DFT results

crystal; functional; remark; reaction threshold energy from thermochemistry at 0 K [eV]
dissociative electron ionisation of an isolated SnF(NH₂)₃ molecule giving neutral Sn(NH₂)₃, F⁺ and 2 outgoing electrons; PBE0-D3(BJ)//ωB97X-D3(BJ); not checked against measurements; 22.26